Computed values

## Ba2AgAuBi2 (P-6m2), periodic 1/1 multilayer
RPBE results
S-wave velocity of the polycrystalline material: 1.620 km/s
Debye temperature derived from elastic moduli: 163.1 K

## InGaPAs (Pmm2), 1 + 1 superlattice
PBEsol+D3(BJ) results
S-wave velocity of the polycrystalline material: 2.704 km/s
Debye temperature derived from elastic moduli: 311.9 K